Calculated properties

r2SCAN-D4//ωB97X-D3(BJ) predicts that the gas-phase ion-pair formation e⁻ + InF(OH)2 → InF(OH)⁺ + OH⁻ + e⁻ (remark: not checked against measurements) has a thermochemical threshold at 0 K of 10.11 eV. scalar-relativistic r2SCAN gives an isolated pair of neutral N and Ti atoms (lowest electronic state found, relative to the separate atoms) (remark: not checked against measurements) a pair potential V(r) at r = 0.35 Å of 962.9 eV, a pair potential V(r) at r = 0.4 Å of 697.8 eV, a pair potential V(r) at r = 0.45 Å of 518.9 eV, a pair potential V(r) at r = 0.5 Å of 387.1 eV and a pair potential V(r) at r = 0.6 Å of 211.1 eV. LAK on r2SCAN geometries gives an O atom (bonded to 2 Ga and 1 Zn at 1.84 to 1.97 Å) in amorphous In-Ga-Zn-O (In:Ga:Zn = 1:2:1) (quenched structure 2, no defects) (remark: such values missed their lab check; a learned potential made the glass; the sign means little, as η is near 1) a nuclear quadrupole coupling constant C_Q of ¹⁷O of 5.12 MHz. transition-state theory on rev-vdW-DF2//r2SCAN+rVV10 gives the etch step (*O)3TiF + HF(g) → (*O)2TiF2···*OH (HF adding across the Ti-O back bond; Ti in place of the reacting Si atom) on α-cristobalite SiO₂(101) at a single-silanol coverage of 4.9 groups/nm² (in-plane cell area of 1.63 nm²) (remark: r2SCAN+rVV10 missed its lab check on barriers) a log₁₀[r(1 Torr, 25 °C)/s⁻¹] for reaction from the gas phase (r per free site) of 4.4, a log₁₀[r(1 Torr, 250 °C)/s⁻¹] for reaction from the gas phase (r per free site) of 3.6, a log₁₀[r(1 Torr, 600 °C)/s⁻¹] for reaction from the gas phase (r per free site) of 3.2, a log10 of the rate constant in s⁻¹ for reaction from the adsorbed state at 25 °C of 9.1, a log10 of the rate constant in s⁻¹ for reaction from the adsorbed state at 250 °C of 10.7 and a log10 of the rate constant in s⁻¹ for reaction from the adsorbed state at 600 °C of 11.6. rev-vdW-DF2 gives CH₃CHCH(a) → CH₃CCH(a) + H(a) on NiSi(111)-Ni/Si (remark: not checked against measurements) a reaction energy at infinite separation of the adsorbed species of 0.10 eV. LAK on r2SCAN geometries predicts that an O atom (neighbours Ga at 1.94 Å (which has 4 O), In at 2.14 Å (5 O), In at 2.16 Å (6 O), In at 2.25 Å (6 O); 3.78 Å from the defect) at interstitial H (charge -1; as H on metal; nearest metals In at 1.9 Å, Ga at 2.0 Å, Ga at 2.1 Å, Ga at 2.8 Å and Zn at 3.4 Å) in amorphous In-Ga-Zn-O (In:Ga:Zn = 4:2:3) (remark: such values missed their lab check; a learned potential made the glass; usually not the lowest form at this charge) has a nuclear quadrupole coupling constant C_Q of ¹⁷O of 3.36 MHz and an asymmetry η_Q of the quadrupole coupling tensor of 0.23. rev-vdW-DF2 predicts that NH₃* dissociation to NH₂* + H* on C₂H₅/Ru(101̄5) with 5.9 C₂H₅ species/nm² (A = 1.35 nm²) (remark: this method missed its lab check on clean surfaces' barriers; the layer rearranges into a lower form than its reference; the layer has a lower arrangement that the search missed; the layer rearranges into a higher form than its reference, and a lower one may exist; the search may have missed a lower arrangement of the layer) has an activation energy of the reverse reaction from the separately adsorbed products of 1.38 eV. r2SCAN+rVV10//rev-vdW-DF2 predicts that Al(C₂H₅)₃ on the Al-terminated CuAl₂(001) slab (θ phase, initial Cl adatom density 8.2 per nm²) (A = 1.46 nm²) (remark: the same calculation in rev-vdW-DF2 missed its lab check on clean surfaces; the surface itself rearranges; it binds differently on the clean surface) has an adsorption energy penalty vs. the clean surface (positive = weaker binding) of 0.66 eV.